| crystal | space group | system | expt. | theory | remark | calculated electronic band gap [eV] |
|---|---|---|---|---|---|---|
| RbGaGeBr6 | #149 | - | - | DFT-HSE06 | - | 2.89 |
| paramontroseite VO2 | Pnma | +1.8% shear strain between [001] and [100] | unstrained VO2 (P21/c): band gap = 0.7 eV (300 K) | HISS | doubtful | 2.35 |
| Nb3VSn2 | #38 | - | - | SCAN+rVV10 | - | 0.00 |
| Cu2CdO4 | #141 | - | - | DFT-HSE06 | - | 2.42 |
| Fr2LuAgI6 | #225 | - | - | DFT-HSE06 | - | 3.19 |
| NaBO2 | Cmc21 | -3% uniaxial strain along [010] | - | WC | - | 4.33 |
| rhombohedral lanthanum aluminate | #167 | +2.4% biaxial strain in the (10-10) plane, other dimensions held | unstrained LaAlO3 (perovskite, R-3c): band gap = 5.6 eV | DFT-PBEsol | - | 3.86 |
| KSrHgAs | F-43m | on the lattice of KSrHgSb | - | DFT-HSE06 | - | 1.17 |
| Sr2Ag2PAs | #187 | at 1 GPa | - | DFT-HSE06 | - | 0.64 |
| Y2IrPdC | #123 | - | - | DFT-HSE06 | - | 0.00 |
| CsRbSn2O3 | #166 | at 4.5 GPa | - | DD-r2SCANH | - | 1.94 |
| gallium arsenide | #36 | - | GaAs (F-43m): band gap = 1.42 eV (300 K, bulk) | SCAN | - | 0.77 |
| molybdenum diarsenide | #194 | - | MoAs2 (C2/m): band gap = 0 eV (a metal, no gap) | HSE12s | - | 0.00 |
| Y2Ga2Al3As7 | #160 | - | - | r2SCAN+D3(BJ) | - | 1.29 |
| RbKAuSb | P21/m | on the lattice of RbKAuAs | - | DFT-HSE06 | - | 1.52 |
| Sr2TeH2 | #139 | - | - | DFT-HSE06 | - | 2.38 |
| TaMoNb4W6 | #139 | - | - | DFT-HSE06 | - | 0.00 |
| CsGeO6I | P312 | on the lattice of RbGeO6I | - | DFT-r2SCAN | - | 3.37 |
| MoSi | P4/nmm | - | - | DFT-PBEsol | - | 0.00 |
| Y2ZrN3 | P-3m1 | at 4 GPa | - | DFT-HSE06 | - | 0.00 |
| HfTiZnIn | #99 | +2.4% biaxial strain in the (001) plane | - | rev-vdW-DF2 | - | 0.00 |
| ScGeIO6 | #149 | - | - | HISS | - | 3.55 |
| Nb5Ni | #65 | - | - | MS-PBEl | - | 0.00 |
| Ba2Cu3P | #25 | - | - | DFT-HSE06 | - | 0.00 |